First-principles data

formula & symmetry & method & energy of formation [eV per atom] & experimental value \\
\hline
Au2MnAl & Fm-3m & GGA-PBE & -0.24 & - \\
monoclinic germanium dioxide & C2/m & HSE & -1.57 & GeO2 (phase not stated): formation enthalpy = -580 kJ/mol (298 K) \\
LaGaN2 & I-42d & r2SCANh & -0.98 & - \\
hexagonal Al2Ir3Ce & P6/mmm & GGA-PBE & -0.81 & - \\